DFT results

| Crystal | Symmetry | Theory | Remark | Magnetic moment [μB per atom] |
|---|---|---|---|---|
| Ag$_6$AlF$_{12}$ | R$\bar{3}$ | DFT-r2SCAN | the magnetic order is undecided | 0.16 |